Calculated properties

According to r2SCAN meta-GGA, a (010)-oriented surface of monoclinic Ag2Te (4.4 Å thick) (remark: doubtful: it includes the strain energy of another functional's geometry) has a surface energy of 0.29 J/m².
At the PBE+D3(BJ) level, Pt6SeS5Te6 (space group P31m) shows a formation energy of -0.37 eV per atom.
According to GGA-PBEsol, a (100)-oriented surface of CoMnAs (space group Pmm2) (5.3 Å thick) has a density of states within about 0.2 eV of the Fermi level of 0.866 states/eV per atom, a spin polarisation near the Fermi level of -37.20 % and a largest spin moment on one atom of 3.526 μB.
According to HSEsol, a N-on-O substitution in geikielite (TiMgO3) (doped with 16.7% nitrogen) has a theoretical gap between filled and empty levels of 2.219 eV, a net spin moment of the cell of 1 μB and a largest spin moment on one atom of 0.566 μB.
At the DFT-LDA level, a Sb-on-Se substitution (site 1 of 3) in Mo2SSe3 (space group P3m1) (1 of 12 replaced) (remark: doubtful: the moment doesn't fit the electron count, so bands are partly filled on this k-mesh) shows a net spin moment of the cell of 0.580 μB and a largest spin moment on one atom of 0.076 μB.
According to GGA-PBE, the (001) surface of C54 TiSi2 (space group Fddd) (8.6 Å film) has a surface energy of 1.92 J/m².
At the r2SCAN+D3(BJ) level, N substituting for C (site 3 of 5) in SiC (space group P3m1) (1 in 20) (remark: doubtful) shows a net spin moment of the cell of 0.125 μB and a largest spin moment on one atom of 0.006 μB.
At the AM05 level, a neutral Ta vacancy in NbTaLi2O6 (space group R3) (40 atoms per supercell, pure elements as reference) (remark: doubtful: it includes the strain energy of another functional's geometry) shows a formation energy of 17.10 eV.
According to optB88-vdW, a two-dimensional structure of MoWS4 (space group Pmma) (layer count 2) has a cleavage energy of 0.45 J/m².
At the PBE+D3(BJ) level, a (11-20)-oriented surface of In2PAs (space group R3m) (6.3 Å thick) shows a theoretical smallest direct gap of 0.846 eV.
According to PBEsol+D3, the (110) surface of PbGe (space group F-43m) (11.4 Å film) (remark: doubtful: it includes the strain energy of another functional's geometry) has a surface energy of 0.70 J/m².
At the rVV10 level, Ge substituting for Ga (site 5 of 6) in InGa3TeSe3 (space group P1) (1 in 12) (remark: doubtful) shows a net spin moment of the cell of 0.000 μB and a largest spin moment on one atom of 0.000 μB.